Within DFT-r2SCAN, Ca(AsF3)(AsF6)2 in #19 is found to have a principal component of the electric field gradient at the calcium site of 0.72 ×10²¹ V/m², a Ca-site field-gradient asymmetry parameter of 0.43, a size of the Ca NMR quadrupolar coupling CQ of 0.710 MHz and a highest pure quadrupole resonance frequency of calcium of 0.149 MHz.